| Crystal | Space group | Theory | Average DOS within approximately ±0.4 eV of the Fermi level [states/eV per atom] |
|---|---|---|---|
| Y3PtGa3 | No. 2 | HSE06 | 0.448 |